Calculated properties

1. cubic Mg3Y (#221), neutral antisite Y on the Mg sublattice (YMg), in the yttrium-rich limit, using a cell of 32 atoms: LAK (remark: doubtful: it includes the strain energy of another functional's geometry) defect formation enthalpy ΔHf 0.3 eV
2. tetragonal ordered Ge0.6Si0.4 (#141), neutral antisite Si on the Ge sublattice (SiGe) (next to 4 Ge), in the germanium-rich limit, using a cell of 30 atoms: PET-OMAD-S (machine-learned potential) defect formation enthalpy ΔHf 0.0 eV
3. orthorhombic In4NPAs2 (#25), neutral antisite P on the As sublattice (PAs), 32-atom host supercell, chemical potentials taken from the elemental phases: DFT-PBEsol defect formation enthalpy ΔHf -0.1 eV
4. TiTaIr2 (P4/mmm), neutral Ir-on-Ti antisite, 32-atom cell, from the pure elements: PET-MAD-S 1.6 (machine-learned potential) defect formation enthalpy ΔHf 0.3 eV
5. trigonal Cd2SnS2Se (#156), neutral antisite Se on the S sublattice (SeS) (next to 6 Cd), 24-atom host supercell, chemical potentials taken from the elemental phases: PET-OMat-S+D3(BJ) (machine-learned potential) defect formation enthalpy ΔHf 0.2 eV
6. hexagonal CaYPd6 (#187), neutral Y vacancy (VY), 48-atom host supercell, chemical potentials taken from the elemental phases: DFT (r2SCAN) defect formation enthalpy ΔHf 5.5 eV
7. tetragonal MgSc2InN (#123), neutral Sc vacancy (VSc), 30-atom host supercell, chemical potentials taken from the elemental phases: DFT-PBEsol defect formation enthalpy ΔHf 3.3 eV
8. orthorhombic LaIrAl (#62), neutral Ir vacancy (VIr), 24-atom host supercell, chemical potentials taken from the elemental phases: hybrid DFT (HSE06) (remark: doubtful: it includes the strain energy of another functional's geometry) defect formation enthalpy ΔHf 2.1 eV
9. MgZnO2 (P-421m), neutral Zn vacancy (site 1 of 2), 32-atom cell, from the pure elements: DFT (r2SCAN) (remark: doubtful) defect formation enthalpy ΔHf 6.2 eV
10. tetragonal VPt2Pd (#123), neutral N at an interstitial site (N_{i}), 32-atom host supercell, chemical potentials taken from the elemental phases: vdW-DF2 (remark: doubtful: it includes the strain energy of another functional's geometry) defect formation enthalpy ΔHf 2.9 eV
11. triclinic Mg2Pt3Pd8 (#2), neutral antisite Pt on the Pd sublattice (PtPd) (next to 2 Mg, 8 Pd and 2 Pt), 26-atom host supercell, chemical potentials taken from the elemental phases: hybrid DFT (HSE06) (remark: doubtful: it includes the strain energy of another functional's geometry) defect formation enthalpy ΔHf 0.0 eV
12. FeAlF6 (R-3), neutral Fe-on-Al antisite, 32-atom cell, from the pure elements: mBEEF (remark: doubtful: it includes the strain energy of another functional's geometry) defect formation enthalpy ΔHf 5.4 eV
13. cubic titanium orthosilicate (TiSiO4) (#216), neutral H at an interstitial site (H_{i}), 24-atom host supercell, chemical potentials taken from the elemental phases: r²SCAN+D3(BJ) defect formation enthalpy ΔHf 2.2 eV
14. tetragonal Mg5GaSn (#123), neutral Mg vacancy (VMg) (14-fold site), 28-atom host supercell, chemical potentials taken from the elemental phases: hybrid DFT (HSE06) (remark: doubtful: it includes the strain energy of another functional's geometry) defect formation enthalpy ΔHf -0.1 eV
15. monoclinic HfSn3O8 (#8), neutral O vacancy (VO) (site 6 of 8), 36-atom host supercell, chemical potentials taken from the elemental phases: DFT (r2SCAN) defect formation enthalpy ΔHf 4.4 eV
16. monoclinic SnGeSSe3 (#12), neutral antisite Se on the Sn sublattice (SeSn), 24-atom host supercell, chemical potentials taken from the elemental phases: optB86b-vdW (remark: doubtful: it includes the strain energy of another functional's geometry) defect formation enthalpy ΔHf 1.7 eV